Simulation summary

B diffusion along the Σ5 (001) twist grain boundary in bcc Mo by RPBE (remark: the same calculation in r2SCAN missed its lab check) -> segregation energy from its most stable site in bulk Mo (negative if bound) -3.17 eV